DFT results

Q: What does HSE06 with spin-orbit coupling where it matters, averaged at 300 K, over all directions give for Ag2BeSiS4 [Pc] (carriers: holes)?
A: The average hole effective mass (HSE06) is 1.53 m₀.

Q: What does HSE06 with spin-orbit coupling where it matters, averaged at 300 K, over all directions give for Be4TeSe3 [Pmn21] (carriers: holes)?
A: The average hole effective mass (HSE06) is 0.52 m₀.

Task: estimate the HSE06 with spin-orbit coupling where it matters, averaged at 300 K, over all directions result for CdZn7Se8 [F-43m].
Answer: average hole effective mass (HSE06) 0.71 m₀

Q: What does HSE06 with spin-orbit coupling where it matters, averaged at 300 K, over all directions give for MgGeN2 [I-42d]?
A: The average hole effective mass (HSE06) is 0.97 m₀.

Task: estimate the HSE06 with spin-orbit coupling where it matters, averaged at 300 K, over all directions result for Ba3PO2N2H [C2/c] (carriers: holes).
Answer: average hole effective mass (HSE06) 2.59 m₀

Task: estimate the HSE06 with spin-orbit coupling where it matters, averaged at 300 K, over all directions result for AgCuMgSiTe3Se [P1].
Answer: average hole effective mass (HSE06) 0.47 m₀

Task: estimate the HSE06 with spin-orbit coupling where it matters, averaged at 300 K, over all directions result for TmAgSe2 [P212121] (remark: without spin-orbit coupling).
Answer: average hole effective mass (HSE06) 0.55 m₀

Task: estimate the HSE06 with spin-orbit coupling where it matters, averaged at 300 K, over all directions result for AgBeAlTe3 [Cc] (carriers: holes).
Answer: average hole effective mass (HSE06) 0.61 m₀

Q: What does HSE06 with spin-orbit coupling where it matters, averaged at 300 K, over all directions give for Mg9Sb2AsN3 [P-3m1]?
A: The average hole effective mass (HSE06) is 0.41 m₀.

Q: What does HSE06 with spin-orbit coupling where it matters, averaged at 300 K, over all directions give for Mg3PN [Pnma] (carriers: holes)?
A: The average hole effective mass (HSE06) is 0.57 m₀.

Q: What does HSE06 with spin-orbit coupling where it matters, averaged at 300 K, over all directions give for Ge4Se3S [Pmn21]?
A: The average hole effective mass (HSE06) is 0.40 m₀.

Task: estimate the HSE06 with spin-orbit coupling where it matters, averaged at 300 K, over all directions result for Mg6ZnAlSbTe7 [Pmn21].
Answer: average hole effective mass (HSE06) 0.52 m₀

Q: What does HSE06 with spin-orbit coupling where it matters, averaged at 300 K, over all directions give for CdBeS2 [I-42d]?
A: The average hole effective mass (HSE06) is 0.82 m₀.

Task: estimate the HSE06 with spin-orbit coupling where it matters, averaged at 300 K, over all directions result for rock salt MgSe.
Answer: average hole effective mass (HSE06) 0.89 m₀

Task: estimate the HSE06 with spin-orbit coupling where it matters, averaged at 300 K, over all directions result for Zn2Be4SeS5 [P1].
Answer: average hole effective mass (HSE06) 0.73 m₀

Task: estimate the HSE06 with spin-orbit coupling where it matters, averaged at 300 K, over all directions result for MgZnAl2GeTe3 [Pmc21].
Answer: average hole effective mass (HSE06) 0.74 m₀